Simulation summary

| Formula | Symmetry | lab value | Theory | Remark | Result |
|---|---|---|---|---|---|
| PbSrHf₂O₆ | Fm-3m | - | SevenNet-0 (machine-learned potential) | - | Voigt–Reuss–Hill shear modulus 88.77 GPa; E_Hill 226.2 GPa; elastic stiffness coefficient c11 324.1 GPa; elastic stiffness coefficient c12 88.33 GPa; elastic stiffness coefficient c44 73.32 GPa; ν (Hill average) 0.274 |
| Heusler Co₂FeGa | - | - | MACE-MPA-0 (machine-learned potential) | - | Voigt–Reuss–Hill shear modulus 95.35 GPa; E_Hill 248.4 GPa; elastic stiffness coefficient c11 273.6 GPa; elastic stiffness coefficient c12 177.7 GPa; elastic stiffness coefficient c44 150.7 GPa; ν (Hill average) 0.302 |
| SrCaO₂ | Pnma | - | rigid-ion Morse (force field) | - | Voigt–Reuss–Hill shear modulus 32.69 GPa; E_Hill 86.48 GPa; ν (Hill average) 0.323; polycrystalline longitudinal elastic wave velocity v_l 5.479 km s⁻¹; v_t (polycrystal) 2.802 km s⁻¹; θ_D^el 371.5 K |
| Hf₂V₂N₃ | R3m | - | MACE-MPA-0 (machine-learned potential) | - | Voigt–Reuss–Hill shear modulus 95.50 GPa; E_Hill 251.6 GPa; elastic stiffness coefficient c11 390.4 GPa; elastic stiffness coefficient c12 153.1 GPa; elastic stiffness coefficient c13 159.2 GPa; elastic stiffness coefficient c33 346.0 GPa |
| Al₂Ga₂SiO₈ | C2/m | - | SevenNet-0 (machine-learned potential) | - | Voigt–Reuss–Hill shear modulus 90.32 GPa; E_Hill 230.4 GPa; ν (Hill average) 0.276; polycrystalline longitudinal elastic wave velocity v_l 8.168 km s⁻¹; v_t (polycrystal) 4.546 km s⁻¹; θ_D^el 694.6 K |
| Ge₄Te₃Se | R3m | - | DFT-PBEsol | - | Voigt–Reuss–Hill shear modulus 30.50 GPa; E_Hill 73.99 GPa; elastic stiffness coefficient c11 98.59 GPa; elastic stiffness coefficient c12 20.37 GPa; elastic stiffness coefficient c13 28.06 GPa; elastic stiffness coefficient c33 51.06 GPa |
| Sn₆S | P-31c | - | GFN1-xTB (tight binding) | - | Voigt–Reuss–Hill shear modulus 40.39 GPa; E_Hill 110.1 GPa; elastic stiffness coefficient c11 210.9 GPa; elastic stiffness coefficient c12 108.8 GPa; elastic stiffness coefficient c13 87.79 GPa; elastic stiffness coefficient c33 219.0 GPa |
| Mo (molybdenum) | - | shear modulus = 117 GPa (297 K), Young's modulus = 325 GPa (bcc), C11 = 441 GPa (cubic, single crystal, 298 K, adiabatic), C12 = 176 GPa (bcc, single crystal, 298 K), C44 = 109.2 GPa (bcc, 298 K), Poisson's ratio = 0.307 | MACE-MPA-0 (machine-learned potential) | - | Voigt–Reuss–Hill shear modulus 109.5 GPa; E_Hill 293.5 GPa; elastic stiffness coefficient c11 515.8 GPa; elastic stiffness coefficient c12 202.8 GPa; elastic stiffness coefficient c44 85.86 GPa; ν (Hill average) 0.341 |
| trigonal tellurium | - | shear modulus = 16 GPa (trigonal), Young's modulus = 41 GPa, Poisson's ratio = 0.33 (hexagonal) | PBE+D3 | - | Voigt–Reuss–Hill shear modulus 20.73 GPa; E_Hill 50.82 GPa; energy difference ΔE with respect to the P3121 phase 0.00 meV per atom; ν (Hill average) 0.226 |
| HfZrGe₂O₈ | I-4 | - | MACE-MPA-0 (machine-learned potential) | - | Voigt–Reuss–Hill shear modulus 90.44 GPa; E_Hill 237.3 GPa; elastic stiffness coefficient c11 388.6 GPa; elastic stiffness coefficient c12 148.1 GPa; elastic stiffness coefficient c13 135.1 GPa; elastic stiffness coefficient c33 297.2 GPa |
| BaNb2Ta2O11 | R-3m | - | PET-OMat-S+D3(BJ) (machine-learned potential) | - | Voigt–Reuss–Hill shear modulus 36.64 GPa; E_Hill 96.16 GPa; elastic stiffness coefficient c11 154.0 GPa; elastic stiffness coefficient c12 85.74 GPa; elastic stiffness coefficient c13 51.25 GPa; elastic stiffness coefficient c33 108.5 GPa |
| Al₈Te₂Se₃S₃ | Cm | - | PET-OMat-S+D3(BJ) (machine-learned potential) | - | Voigt–Reuss–Hill shear modulus 12.82 GPa; E_Hill 33.20 GPa; ν (Hill average) 0.295 |
| TaC (tantalum(IV) carbide) | F-43m | TaC (Fm-3m): shear modulus = 221 GPa, Young's modulus = 560 GPa, Poisson's ratio = 0.24 (298 K) | PET-OMat-S (machine-learned potential) | - | Voigt–Reuss–Hill shear modulus 57.88 GPa; E_Hill 159.6 GPa; elastic stiffness coefficient c11 281.2 GPa; elastic stiffness coefficient c12 188.8 GPa; elastic stiffness coefficient c44 67.32 GPa; ν (Hill average) 0.379 |
| TiMo2N3 | P-6m2 | - | MACE-MPA-0 (machine-learned potential) | - | Voigt–Reuss–Hill shear modulus 174.7 GPa; E_Hill 451.9 GPa; elastic stiffness coefficient c11 582.7 GPa; elastic stiffness coefficient c12 232.1 GPa; elastic stiffness coefficient c13 235.6 GPa; elastic stiffness coefficient c33 716.8 GPa |
| ScInO₃ | R-3 | - | MACE-MPA-0 (machine-learned potential) | - | Voigt–Reuss–Hill shear modulus 57.46 GPa; E_Hill 148.8 GPa; elastic stiffness coefficient c11 250.7 GPa; elastic stiffness coefficient c12 105.4 GPa; elastic stiffness coefficient c13 65.31 GPa; elastic stiffness coefficient c33 157.1 GPa |
| Na2Cu2WO6 | C2/m | - | PET-OMat-S (machine-learned potential) | - | Voigt–Reuss–Hill shear modulus 38.93 GPa; E_Hill 97.40 GPa; ν (Hill average) 0.251; polycrystalline longitudinal elastic wave velocity v_l 4.697 km s⁻¹; v_t (polycrystal) 2.709 km s⁻¹; θ_D^el 381.9 K |
| Cs₂MoCl₃Br₃ | R3m | - | PET-OMat-S (machine-learned potential) | - | Voigt–Reuss–Hill shear modulus 4.01 GPa; E_Hill 10.41 GPa; elastic stiffness coefficient c11 14.98 GPa; elastic stiffness coefficient c12 5.94 GPa; elastic stiffness coefficient c13 5.05 GPa; elastic stiffness coefficient c33 15.41 GPa |
| wurtzite SiGe | - | - | GFN1-xTB (tight binding) | - | Voigt–Reuss–Hill shear modulus 37.78 GPa; E_Hill 97.18 GPa; energy difference ΔE with respect to the Imm2 phase 25.14 meV per atom; ν (Hill average) 0.286; Vickers hardness (empirical model) 5.705 GPa |
| GaAl2NP2 | I-4m2 | - | PET-OMAD-S (machine-learned potential) | - | Voigt–Reuss–Hill shear modulus 58.40 GPa; E_Hill 148.4 GPa; elastic stiffness coefficient c11 206.5 GPa; elastic stiffness coefficient c12 49.08 GPa; elastic stiffness coefficient c13 82.73 GPa; elastic stiffness coefficient c33 136.7 GPa |
| FeCoNi2 | Cm | - | MACE-MPA-0 (machine-learned potential) | - | Voigt–Reuss–Hill shear modulus 89.33 GPa; E_Hill 231.3 GPa; ν (Hill average) 0.295; polycrystalline longitudinal elastic wave velocity v_l 5.966 km s⁻¹; v_t (polycrystal) 3.218 km s⁻¹; θ_D^el 478.4 K |
| Ti₃AlO₆ | R3 | - | SevenNet-l3i5 (machine-learned potential) | - | Voigt–Reuss–Hill shear modulus 62.22 GPa; E_Hill 169.2 GPa; elastic stiffness coefficient c11 304.4 GPa; elastic stiffness coefficient c12 174.3 GPa; elastic stiffness coefficient c13 151.0 GPa; elastic stiffness coefficient c33 261.1 GPa |
| ThSb₂ (thorium diantimonide) | P4/nmm | - | PET-OMat-S (machine-learned potential) | - | Voigt–Reuss–Hill shear modulus 28.42 GPa; E_Hill 75.38 GPa; elastic stiffness coefficient c11 116.7 GPa; elastic stiffness coefficient c12 66.03 GPa; elastic stiffness coefficient c13 50.65 GPa; elastic stiffness coefficient c33 92.30 GPa |
| Ag2CdSiSe4 | I-4 | - | PET-MAD-S 1.6 (machine-learned potential) | - | Voigt–Reuss–Hill shear modulus 12.22 GPa; E_Hill 33.95 GPa; elastic stiffness coefficient c11 63.07 GPa; elastic stiffness coefficient c12 46.79 GPa; elastic stiffness coefficient c13 45.02 GPa; elastic stiffness coefficient c33 57.81 GPa |
| fcc chromium(II) hydride | - | - | DFT (LDA) | not the ground state; doubtful | Voigt–Reuss–Hill shear modulus 109.3 GPa; E_Hill 282.5 GPa; elastic stiffness coefficient c11 375.5 GPa; elastic stiffness coefficient c12 151.6 GPa; elastic stiffness coefficient c44 107.6 GPa; ν (Hill average) 0.292 |